GaS [P6$_3$/mmc, #194], β-GaS prototype, stretched along [0001] with all other strains free to relax by r²SCAN+rVV10 (remark: the structure may change to another form before the highest stress) → shortest Ga-Ga distance (among the unstrained crystal's neighbours, at the highest stress) 2.45 Å, longest Ga-Ga distance (among the unstrained crystal's neighbours, at the highest stress) 2.45 Å, shortest Ga-S distance (among the unstrained crystal's neighbours, at the highest stress) 2.33 Å, longest Ga-S distance (among the unstrained crystal's neighbours, at the highest stress) 2.33 Å